According to DFT (PBEsol), tetragonal Mg1 Sn1 Ta2 (space group #123) (constrained to the MgZr2Sn lattice) has a phonon-limited resistivity at 300 K of 27.3 μΩ cm. According to DFT (PBEsol), tetragonal Ga1 Mg1 Pt2 (space group #139) has a phonon-limited resistivity at 300 K of 5.3 μΩ cm. According to r2SCAN meta-GGA, rhombohedral N6 Ta3 Ti1 V2 (space group #155) has a phonon-limited resistivity at 300 K of 45.6 μΩ cm. According to r2SCAN meta-GGA, tetragonal Al3 Ca1 Pt1 (space group #107) has a phonon-limited resistivity at 300 K of 12.3 μΩ cm.